Simulation summary

Q: What does DFT (PBEsol) give for TiRuNiAl (space group P4mm, tetragonal)?
A: The Debye temperature from elastic constants is 508.8 K.

Q: What does PET-OMAD-S+D3(BJ) (machine-learned potential) give for GaAl2P2Sb (space group Imm2, orthorhombic)?
A: The Debye temperature from elastic constants is 350.1 K.

Q: What does MACE-MPA-0 (machine-learned potential) give for LaCrO4 (space group I4_1/a, tetragonal)?
A: The Debye temperature from elastic constants is 387.2 K.

Task: estimate the DFT (PBEsol) result for KLiSe (space group P-6m2, hexagonal).
Answer: Debye temperature from elastic constants 272.2 K

Q: What does DFT (PBEsol) give for Zn3Be3Se5Te (space group P3m1)?
A: The Debye temperature from elastic constants is 323.6 K.

Q: What does SG4 give for KCuS (space group P-6m2)?
A: The Debye temperature from elastic constants is 341.5 K.

Task: estimate the DFT (PBEsol) result for Sn2Pt2S2Te5Se (space group Cm, monoclinic).
Answer: Debye temperature from elastic constants 188.5 K

Q: What does PET-MAD-S 1.6 (machine-learned potential) give for Ga3In2As4Sb (space group Cm, monoclinic)?
A: The Debye temperature from elastic constants is 269.2 K.

Task: estimate the DFT (PBEsol) result for Sc2TiRu3Si3 (space group Amm2).
Answer: Debye temperature from elastic constants 531.1 K

Q: What does DFT (PBEsol) give for Zr2WTiSi4 (space group Pm)?
A: The Debye temperature from elastic constants is 490.4 K.

Task: estimate the DFT (PBEsol) result for YRh2Sn (space group I4/mmm).
Answer: Debye temperature from elastic constants 306.6 K

Task: estimate the HISS+SOC result for ZnInAlTe4 (space group I-4, tetragonal).
Answer: Debye temperature from elastic constants 200.7 K